First-principles data

Crystal & Space group & System & Functional & Formation energy [eV] \\
\hline
CuGe2P3 & Cc & neutral Ge-on-P antisite (site 2 of 3), 36-atom cell, from the pure elements & PET-OMAD-S (machine-learned potential) & 0.4 \\